| formula | space group | case | functional | remark | result |
|---|---|---|---|---|---|
| Sc3In2N5 | R-3m | - | DFT (PBEsol) | - | formation energy -1.14 eV per atom |
| IrPTe | P213 | - | r2SCAN meta-GGA | - | hole mass (harmonic mean over directions) 0.349 m_e; shear modulus (Hill average) 114.0 GPa; Young's modulus (Hill average) 278.9 GPa; elastic constant C11 366.1 GPa; elastic constant C12 69.55 GPa |
| CsIF6 | R-3 | +2% (10-10) biaxial strain, out-of-plane dimension fixed | HSE06 hybrid DFT | - | calculated smallest direct gap 5.313 eV |
| SrHgIn2Ge | I4mm | -1.6% (110) biaxial strain | DFT (PBEsol) | - | strain normal to the (110) plane 1.944 % |
| NbO2At | Cmcm | - | DFT (PBEsol) | doubtful: it includes the strain energy of another functional's geometry | formation energy -2.03 eV per atom |
| Au2PdSn | R3m | - | HSE06 hybrid DFT | - | volume 20.0 Å³ per atom |
| Sc3HfZr2Ni6 | C2/m | +2% (001) biaxial strain, out-of-plane dimension fixed | r2SCAN meta-GGA | without LO-TO splitting | highest zone-center phonon frequency 226 cm⁻¹ |
| TiPdGe | P63/mmc | - | SCAN+rVV10 | - | formation energy -0.75 eV per atom |
| BaMgAg2V2O8 | P-3 | +0.75% [1-100] uniaxial strain | r2SCAN meta-GGA | - | calculated smallest direct gap 3.246 eV |
| WHf2S2Se4 | C2 | - | r²SCAN+rVV10 | - | formation energy -1.16 eV per atom |
| Zr2HfC2N | P-3m1 | on the lattice of Zr2NbC2N | DFT (PBEsol) | - | resistivity times mean free path, ρλ (along c) 19.96 10⁻¹⁶ Ω m² |
| K2MgH3F | Immm | - | PET-MAD-S 1.6+D3(BJ) (machine-learned potential) | - | formation energy -1.14 eV per atom |